{"formula": "baddeleyite-type hafnia", "case": "nitrogen-on-oxygen substitution neighboring an yttrium-on-hafnium substitution (N_O–Y_Hf), charge -1, spin 1/2, on the O site with 4 Hf at a mean 2.20 Å, about C1 symmetry, nucleus: Hf with 6 O at 2.04 to 2.30 Å and 1 N at 2.15 Å, 2.15 Å from the atom with the most spin", "xc": "DD-PBE0 on HSE06 geometries", "remark": "this charge is never the stable one; the isotropic part lacks core polarization", "A_iso(¹⁷⁷Hf) [MHz]": -16.4, "¹⁷⁷Hf anisotropic hyperfine parameter b (A∥ = a + 2b) [MHz]": 0.90}